Compound & Symmetry & Functional & Mean atomic volume [Å³/atom] \\
\hline
Ag3 Au2 In1 & P1 & r²SCAN & 18.0 \\